We ran transition-state theory on rev-vdW-DF2//r2SCAN+rVV10 on the reaction Ru(chd)(CO)2* + H2 → RuH(CO)2(chd·H)* (and then RuC8H10O2 leaves to the gas) on methylated amorphous SiO2 (a model of SiOCH), with 2.8 Si-CH3 and 1.4 OH per nm², carrying the product of Ru(chd)(CO)3 → Ru(chd)(CO)2* + CO (A = 1.45 nm², P = 10 Pa) (remark: not checked against measurements; one patch of a glass that a learned potential made; the slab may have a lower form) and found that its log10 of the rate constant of the reaction from the adsorbed state in s⁻¹ (250 °C) is 6.7.